DFT results

Formula & Symmetry & System & Theory & Result \\
\hline
B20 BeAu & - & gold-197 Mössbauer spectra & DFT (r2SCAN) & gold quadrupole splitting Δ -0.51 mm/s; principal component of the electric field gradient at the gold site -4.78 ×10²¹ V/m²; (Vxx − Vyy)/Vzz at the Au site 0.00 \\
Co8MnMg3 & R3m & - & r2SCAN + SOC & magnetocrystalline anisotropy coefficient -0.022 MJ/m³; magnetocrystalline energy -0.0024 meV per magnetic atom \\